First-principles data

According to PBEsol on rescaled r2SCAN geometries (VASP), the O-on-Si substitutional defect at the (0001)-plane I3 (T2) SF in silicon (P6$_3$/mmc) (0 charge state, referenced to the corresponding site in the bulk) (remark: not checked against measurements) has an E$_{site}$ at d = 1.2 Å from the fault center (hexagonal layer) of 0.036 eV and a segregation energy in a cubic-stacked layer 2.0 Å from the fault centre of 0.021 eV.

According to DFT-HSE06, P on Si's site next to Ti on Hf's site in HfSiO4 (I41/amd) (charge 0, spin 1/2, about C2v symmetry, nucleus: Ti with 8 O at 2.08 to 2.63 Å, part of the defect and with the most spin) (remark: transition-metal guests' couplings missed their lab check; much of the isotropic part may be the PAW potential's error; the orbital term is left out, and may be large) has a principal value of A(⁴⁷Ti) with the smallest magnitude of 30.2 MHz, an intermediate-magnitude principal value of the ⁴⁷Ti hyperfine tensor of 30.4 MHz, a principal value of A(⁴⁷Ti) with the largest magnitude of 87.4 MHz and a core-polarization (CP) term of the ⁴⁷Ti contact hyperfine interaction of 64.6 MHz.